Computed values

Crystal; System; Functional; Remark; Result
amorphous InGaZnO4 with a low mass density of 5.53 g cm⁻³; "O atom (neighbours Zn at 1.87 Å (which has 3 O), Zn at 2.02 Å (4 O), In at 2.13 Å (6 O); 2.38 Å from the defect) with the most spin in its sphere at interstitial H (charge 0; as H on metal; nearest metals Zn at 1.7 Å, Zn at 1.8 Å, Ga at 2.6 Å, Ga at 3.3 Å and Zn at 3.3 Å)"; r²SCAN; "a learned potential made the glass; this form is never the stable one in HSE06"; "¹⁷O isotropic hfcc -52.0 MHz; ¹⁷O hyperfine coupling Axx (smallest-magnitude principal value) -3.0 MHz; intermediate-magnitude principal value of the ¹⁷O hyperfine tensor -3.0 MHz; oxygen-17 principal hyperfine parameter A of largest magnitude -149 MHz"
adsorbed HI + adsorbed Cl → adsorbed HCl + adsorbed I over Mo(110); -; optB88-vdW//rev-vdW-DF2; not checked against measurements; energy of reaction with all species adsorbed separately 0.03 eV
4H-silicon carbide; Ni_Si, 4H polytype, charge 0, spin 1, on the hexagonal site of Si, about Cs symmetry, nucleus: C with 3 Si at 1.86 Å and 1 Ni at 1.97 Å, 1.97 Å from the atom with the most spin; HSE06; -; "smallest-magnitude principal value of the ¹³C hyperfine tensor 20.6 MHz; ¹³C hyperfine tensor eigenvalue with the second-largest absolute value 24.3 MHz; ¹³C hyperfine principal value Azz (largest in magnitude) 53.3 MHz; core contribution to A_iso(¹³C) -11.1 MHz"
the aqueous cleavage of the Si-N bond of Si(NHSiH3)2(NH2)-NH2 (a cluster model of silicon nitride) by H3PO4; 3 further explicit waters, etchant at 1 mol/L, associative path; r2SCAN-D4/SMD//B3LYP-D4; this method missed its lab check; "ΔG of the reactant complex vs. separated reactants (25 °C) -10.8 kJ/mol; activation free energy ΔG‡ from the isolated reactants to TS1 at 25 °C (H transfer with formation of the Si-O bond) 10.9 kJ/mol; free energy ΔG of the reaction intermediate referenced to infinitely separated reactants (adduct, 25 °C) -55.3 kJ/mol; Gibbs free energy of TS2 (Si–N bond cleavage) relative to the separated reactants at 25 °C -37.9 kJ/mol; relative free energy of the product complex (PC) at 25 °C, with the sum of the isolated reactants set to zero -118.9 kJ/mol"